Task: estimate the r2SCAN on HSE06 geometries result for a Cr dopant on a Ge site (CrGe) in rutile GeO2 (P42/mnm) (charge 0, spin 1, about D2h symmetry, nucleus: Ge with 6 O at 1.88 to 1.92 Å, 3.43 Å from the atom with the most spin, mean of 4 alike).
Answer: ⁷³Ge quadrupolar coupling constant 15.4 MHz and spin density integrated over the atom's Voronoi cell 0.002 electrons

Task: estimate the ωB97M-V/SMD//B3LYP-D4 result for SiH3-H Si-H oxidation by H2O2 with NH3, aqueous (stepwise oxidation mechanism, with 3 additional explicit waters, etchant as a preformed complex at 1 M) (remark: this method missed its lab check; the change with temperature is unreliable).
Answer: largest free energy barrier at 80 °C measured from the reactants or any preceding minimum 120.3 kJ mol⁻¹ and log10 of the per-bond transition state theory rate in s⁻¹ at 80 °C with 1 M preformed etchant complex -4.9

Task: estimate the r2SCAN result for Mg at the Σ19 (331)[1-10] symmetric tilt grain boundary in fcc Cu (most stable site, one solute atom per 1.11 nm²).
Answer: solute-to-nearest-Cu distance for the Mg solute 2.58 angstrom, net Bader charge of the Mg solute 1.59 e and Voronoi volume of the Mg solute 13.0 Å³

Task: estimate the rev-vdW-DF2 result for the band of the bend of CH bonded to two C and Ru (mixed with the Si-O stretch of OH bonded to Ru and Si; the 5th highest in wavenumber of 5 such; 6 modes per cell) at the reacting site before the step O-Ru(C5H5)* + H2O + H2O → O-Ru(OH)* + CpH + H2O (earlier: RuCp2 binds at O-H and loses Cp as CpH) on OH-terminated α-cristobalite SiO2(101) with 4.9 single Si-OH groups per nm² (in-plane cell area of 1.6 nm²) (remark: not checked against measurements).
Answer: integrated IR absorption intensity per cell, polarised along the surface normal 72 km/mol

Q: What does r2SCAN give for an In atom (neighbours O at 2.15, 2.15, 2.18, 2.25 and 2.39 Å; H at 1.84 Å; nearest metal Zn at 3.22 Å; 1.84 Å from the defect) at interstitial H (charge -1; as H on metal; nearest metals In at 1.8 Å, Ga at 1.9 Å, Ga at 2.7 Å, Ga at 3.2 Å and In at 3.2 Å) in amorphous multicomponent oxide with In, Ga and Zn cations in a mole ratio of 2:1:1 (remark: such values missed their lab check, which had only other elements; a learned potential made the glass; the structure isn't a minimum in HSE06; usually not the lowest form at this charge; includes a lasting rearrangement of the glass)?
A: The ¹¹⁵In quadrupolar coupling constant C_Q is -122 MHz and the EFG asymmetry parameter η is 0.50.

Q: What does LAK on r2SCAN geometries give for an O atom (bonded to 1 In, 2 Ga and 1 Zn; to 1 In and 2 Ga without the defect; 3.61 Å from the defect) at interstitial H (charge +1; as a hydroxyl; nearest metals Zn at 2.4 Å, Ga at 2.4 Å, In at 2.4 Å, Zn at 2.6 Å and In at 2.7 Å) in amorphous multicomponent oxide with In, Ga and Zn cations in a mole ratio of 2:1:3 (remark: such values missed their lab check; a learned potential made the glass; includes a lasting rearrangement of the glass; the sign means little, as η is near 1)?
A: The ¹⁷O quadrupolar coupling constant C_Q is -2.19 MHz.

Q: What does G0W0@ωB97X-D3(BJ)//ωB97X-D3(BJ) give for gaseous NEtMe2 (name: ethyldimethylamine) (remark: not checked against measurements)?
A: The E_B of occupied level 11 (numbered from the HOMO, degenerate levels grouped) is 21.4 eV, the E_B of occupied level 12 (numbered from the HOMO, degenerate levels grouped) is 22.9 eV, the E_B of occupied level 13 (numbered from the HOMO, degenerate levels grouped) is 24.1 eV and the E_B of occupied level 14 (numbered from the HOMO, degenerate levels grouped) is 28.5 eV.

Q: What does r2SCAN give for an In atom (bonded to 5 O; 3.17 Å from the defect) at interstitial H (charge +1; as a hydroxyl; nearest metals In at 2.7 Å, Zn at 2.7 Å, In at 2.8 Å, In at 2.9 Å and In at 3.2 Å) in amorphous In-Zn-O with In:Zn = 5:1 (remark: such values missed their lab check, which had only other elements; a learned potential made the glass; includes a lasting rearrangement of the glass)?
A: The ¹¹⁵In quadrupolar coupling constant C_Q is 279 MHz and the EFG asymmetry parameter η is 0.45.

Q: What does r2SCAN give for an H atom (of a hydroxyl; nearest O at 0.979 and 1.97 Å; its O has Ga at 2.07 Å (which has 4 O), In at 2.20 Å (6 O), In at 2.26 Å (7 O)) at interstitial H (charge -1; as a hydroxyl; nearest metals Ga at 2.6 Å, Ga at 2.6 Å, In at 2.6 Å, Ga at 2.6 Å and In at 2.7 Å) in amorphous multicomponent oxide with In, Ga and Zn cations in a mole ratio of 3:2:1 (remark: such values missed their lab check, which had only other elements; a learned potential made the glass; it may ionize in a larger cell; metals trap two of the electrons, and in HSE06 such forms are almost never as stable as charge +1)?
A: The NQCC C_Q for ²H is 0.254 MHz and the EFG asymmetry parameter η is 0.04.

Task: estimate the r2SCAN+rVV10 result for one N2 molecule in amorphous SiOₓ with x = 1.75 (modelled as Si40O70) (at one cell's bottleneck, in a ring of 7 Si and 7 O atoms, centred 1.9 Å from the nearest atom of the undisturbed glass, closest contact N to O 2.51 Å) (remark: not checked against measurements; the glass is a bond-switching model).
Answer: E_a for permeation (highest transition state on the easiest route through the glass vs. the free gas) 1.21 eV, E_a for diffusion (highest transition state on the easiest route through the glass vs. the most stable site) 1.46 eV and ZPE-corrected minus uncorrected permeation barrier 0.06 eV

Q: What does r2SCAN give for Ge on Si's site with added H near the interface of nitrided SiO2 on the polar faces of 4H-SiC (interface 1 of nitrided SiO2 on Si-face 4H-SiC (0001), 3.2 Å into the 4H-SiC) (remark: one site in one model; not checked against measurements)?
A: The reaction energy ΔE for passivation with H2 molecules as the atom reservoir (ΔE < 0 if exothermic, E_F at midgap in 4H-SiC) is 1.81 eV.

Task: estimate the HSE06 result for Sb on Zn's site in wurtzite ZnO (P63mc) (net spin 1 μB at charge +2 and 0 μB at charge +1) (remark: one charge is never the lowest (negative U); such barriers missed their lab check, and real ones can be far lower).
Answer: classical electron-capture energy barrier from the crossing of the configuration-coordinate curves, initial charge +2 0.11 eV, Marcus barrier height for electron trapping at the defect with charge +2 0.03 eV, classical activation energy for hole capture at charge +1, from the CC diagram 0.07 eV and Marcus barrier for hole capture in charge state +1 0.09 eV

Q: What does PBEsol + Landauer transport give for S at the Σ3 (111)[1-10] symmetric tilt grain boundary in bcc W (interstitial, 1.44 solute atoms per nm²) (remark: the same calculation in r2SCAN missed its lab check on pure metals' clean boundaries; may not be converged)?
A: The excess specific resistance relative to the clean boundary is -0.24 fΩ m², the specific resistance is 1.17 fΩ m², the mean electron reflectivity is 52.0 % and the conductance per area from the Landauer formula is 0.4457 ×10¹⁵ S/m².

Task: estimate the r2SCAN+rVV10 result for the band of the C-C stretch of CH3 bonded to C (mixed with the rock of CH3 bonded to C; the highest in wavenumber of 4 such; 2 modes per cell) at the reacting site after the step SiH3(NiPr2) → SiH3* + NiPr2* on bare Ru(0001) surface (in-plane cell area of 1.0 nm²) (remark: the product may have lower forms).
Answer: d_avg of the bonds involved in the stretching mode 1.529 angstrom, longitudinal interatomic force constant (Cartesian IFC) of the bond 16.1 eV/Å² and contribution of the assigned motion to the band 56 %

Q: What does HSE06 give for a Co dopant on a Ti site (CoTi) in antiferrodistortive SrTiO3 (charge +1, spin 1, about C1 symmetry, nucleus: Sr with 12 O at 2.66 to 2.87 Å, 3.33 Å from the atom with the most spin, mean of 3 alike) (remark: a lower, rearranged state exists; some of the distortion may be the host's own; the isotropic part lacks core polarization)?
A: The isotropic ⁸⁷Sr hyperfine coupling constant is -0.91 MHz and the ⁸⁷Sr anisotropic hyperfine coupling b (A∥ = a + 2b) is -0.25 MHz.

Task: estimate the HSE06 on r2SCAN+rVV10 geometries result for polar orthorhombic (Pca21) ZrO2 with Al on 6.25% of the cation sites and compensating vacancies on 1.56% of the O sites, with the dopants filling adjacent cation planes in turn, normal to the polar phase's b axis (stress-free, Zr30Al2O63 cell, lowest unconstrained path found for polarization reversal in 32 formula units).
Answer: computed bandgap (at the transition state) 5.50 eV

Q: What does r2SCAN on r2SCAN+rVV10 geometries give for a Hf atom (bonded to 4 I, and to 2 O of the surface) of intact adsorbed HfI4 on OH-terminated anatase TiO2(001) (4.7 terminal OH nm⁻²) (adsorption density 0.78 nm⁻²) (remark: the real surface's full reconstruction is left out)?
A: The Bader atomic charge q(Hf) in the electronic ground state is 2.26 e, the atoms-in-molecules (AIM) charge on Hf with the core vacancy present and its charge counted is 2.10 e and the Bader electron gain ΔN of the adsorbate in response to core ionization (overestimates the transferred charge) is 0.36.

Task: estimate the r2SCAN+rVV10 result for an isolated Al adatom on Au(100).
Answer: shortest adatom–Au bond length at the global-minimum site 2.47 angstrom, adatom height at the lowest-energy site, relative to the outermost atom of the clean surface 1.17 angstrom, net atomic charge from Bader analysis at the most stable site 1.67 e and adatom spin moment magnitude (Hirshfeld) at the preferred adsorption site 0.00 μB

Q: What does harmonic transition-state theory on rev-vdW-DF2 give for the reaction Co(tmeda)Cl2* → CoCl2* + tmeda* on Si-terminated CoSi2(111) precovered with 5.4 CH3 per nm² (1.49 nm² cell, tmeda: tetramethylethylenediamine) (remark: this method missed its lab check on clean surfaces' barriers; the surface itself rearranges; DFT didn't follow the whole path; may be too fast, as any rise to the separated fragments isn't counted)?
A: The log10 of the forward rate coefficient in s⁻¹ at 200 °C is 0.9, the log10 of the forward rate coefficient in s⁻¹ at 300 °C is 2.9 and the log10 of the forward rate coefficient in s⁻¹ at 400 °C is 4.3.

Q: What does r2SCAN+rVV10 give for polar o-Hf0.5Zr0.5O2 co-doped on the cation sublattice with Y (6.25%) and W (3.12%) (zero stress, single Zr15Hf14Y2WO64 SQS cell, homogeneous polarization switching with polar and spacer layers interchanged) (remark: this method missed its lab check; real films switch at far lower fields)?
A: The theoretical intrinsic coercivity from the steepest slope of the polarization-reversal path, forward is 10.7 MV/cm and the E_c,int from the path's maximum slope, backward direction is 10.6 MV/cm.

Q: What does RPBE on rescaled r2SCAN geometries give for a freestanding 3.95-nm-thick (111)-oriented thin film of Rh (Fm-3m) (18 atomic layers thick, [1-21] transport direction, T = 300 K) (remark: not checked against measurements; functionals differ widely on its moments)?
A: The conductance per unit width in the ballistic limit is 89.9 G₀/nm, the G_ballistic/A is 1.74 ×10¹⁵ S/m², the area-normalized ballistic conductance relative to bulk is 0.771 and the σ/σ_bulk in the constant relaxation time approximation with τ = τ_bulk is 0.660.

Q: What does ωB97M-V//ωB97X-D3(BJ) give for Ir(acac)(CO)2 + PH3 → IrH(acac)(PH2)(CO)2 (gas-phase oxidative addition) (acac: acetylacetonate)?
A: The Eckart tunneling coefficient of the highest-lying transition state at 100 °C is 1, the Eckart tunneling coefficient of the highest-lying transition state at 200 °C is 1, the Eckart tunneling coefficient of the highest-lying transition state at 300 °C is 1 and the Eckart tunneling coefficient of the highest-lying transition state at 400 °C is 1.

Q: What does ωB97M-V/C-PCM//B3LYP-D4 give for the H3PO4-assisted hydrolysis of the Si–H bond in SiF3-H in aqueous solution (3 extra explicit H2O, [etchant] = 1 M, associative pathway) (remark: this method missed its lab check; the change with temperature is unreliable)?
A: The log10(k_Eyring/s⁻¹) per bond at 80 °C with 1 mol/L etchant is 0.9 and the log10(k_Eyring/s⁻¹) per bond at 160 °C with 1 mol/L etchant is 1.5.

Task: estimate the ωB97M-V//r2SCAN+rVV10 result for SF6 adsorbed on fluorinated bixbyite In2O3(111), with 3.4 bridging F per nm² (coverage 0.56 per nm², intact) (remark: not checked against measurements).
Answer: E_slab+ads − E_slab − E_ads,free -0.44 eV

Q: What does r2SCAN give for an O atom (bonded to 2 In and 1 Zn; 3.08 Å from the defect) at an O vacancy holding two H (charge 0; as two H on metals; the missing O was bonded to 4 In; nearest metals In at 1.7 Å, In at 2.4 Å, In at 2.4 Å, In at 2.8 Å and Zn at 3.7 Å) in amorphous In-Zn oxide (In:Zn = 2:1) (remark: such values missed their lab check; a learned potential made the glass; includes a lasting rearrangement of the glass)?
A: The ¹⁷O quadrupolar coupling constant C_Q is 4.52 MHz and the EFG asymmetry parameter η is 0.53.

Task: estimate the r2SCAN molecular dynamics result for one impact of a neutral 15 eV Ar atom on bare Si0.5Ge0.5(100), with buckled dimers (p(2×2)) (incident along the normal, aimed at a point 0.1 Å from the middle of the widest gap between the top atoms, on a line that passes 0.51 Å from Ge 2.9 Å below the top and 1.52 Å from Ge 4.3 Å below the top, slab at 0 K, depths below the host's highest atom, negative above it) (remark: one trajectory, not a mean).
Answer: E_k(projectile) at t = 48.7 fs 2.50 eV, E_k(projectile) at t = 63.6 fs 3.74 eV, E_k(projectile) at t = 91.8 fs 3.84 eV, E_k(projectile) at t = 121.5 fs 4.51 eV, E_k(projectile) at t = 161 fs 5.30 eV and E_k(projectile) at t = 186.6 fs 5.36 eV

Task: estimate the HSE06 on r2SCAN geometries result for an O atom (bonded to 2 Ga and 1 Zn; 2.61 Å from the defect) at two interstitial H from a split H2 (charge 0; as one H on metal and a hydroxyl; the metals nearest to either H are Ga at 1.6 Å, Ga at 2.4 Å, Ga at 2.5 Å, Zn at 2.8 Å and Ga at 3.0 Å) in amorphous Ga-Zn-O with Ga:Zn = 5:1 (remark: such values missed their lab check; a learned potential made the glass).
Answer: ¹⁷O quadrupolar coupling constant C_Q 3.88 MHz

Q: What does PBEsol on HSE06 geometries give for the complex formed by a F dopant on an O site and a Ti dopant on a Hf site (FO–TiHf) in Hf1 O4 Zr1 (Pc) (polar orthorhombic phase, Hf and Zr in alternate (001) planes, charge -1, spin 1, on the O site with 2 Hf and 1 Zr at a mean 2.11 Å, about C1 symmetry, nucleus: Hf with 7 O at 2.06 to 2.29 Å, 3.5 Å from the atom with the most spin)?
A: The spin density integrated over the atom's Voronoi cell is 0.007 electrons.

Q: What does r2SCAN+rVV10 give for tetragonal (P42/nmc) ZrO2 with Ca on 6.25% of the cation sites and Nb on 12.5% of the cation sites (stress-free, one quasi-random Zr26Nb4Ca2O64 cell) (remark: this method missed its lab check; the cell is held, and may deform if free; linear only in small fields; functionals disagree widely)?
A: The mean strain-clamped static permittivity, electronic plus ionic is 64.7, the smallest principal value of ε_r^S (static) is 19.5, the ε_2^S (static, ε_1^S ≤ ε_2^S ≤ ε_3^S, principal values) is 76.5 and the highest principal static k value at fixed strain is 98.1.

Q: What does ωB97M-V/SMD//B3LYP-D4 give for the first transition state for breaking the Si-Ge bond between Si(OH)3 and GeH3 (SiGe cluster model) by HF2⁻ in the presence of NH4⁺ in water (3 further explicit waters, etchant at 1 mol/L, its parts already together, associative path; at this point: Si-F forms)?
A: The Wiberg bond order between the central Si and the leaving Ge is 0.89, the net atomic charge of the silicon centre from intrinsic atomic orbitals is 1.56 e, the IAO atomic charge on the departing Ge atom is 0.14 e and the WBI of the forming Si–F bond is 0.18.

Q: What does r2SCAN give for cleavage along a (100) plane doped with Si at Ge sites in Ge (Fd-3m) (Γ_Si = 1.55 nm⁻² (1 per 4 primitive 2D cells), cell charge q = 0, cleaved between atomic planes spaced by 1.42 Å) (remark: not checked against measurements; the clean faces are a reconstruction, which may need heat to form)?
A: The relaxed ΔW_sep per Si atom (bulk-to-surface E_seg, negative if embrittling) is 0.24 eV, the relative change in relaxed work of separation with respect to the pure crystal is 2.7 % and the relaxed work of separation W_sep (both surfaces combined) is 2.19 J/m².

Q: What does HISS give for H_O in a-InScO (In:Sc = 5:1) (average over sites) (remark: a learned potential made the glass; not checked against measurements; in r2SCAN it would probably ionise first at some sites)?
A: The min. single-hop energy barrier for hydroxyl formation from H bound to metal, charge state +1 is 1.64 eV.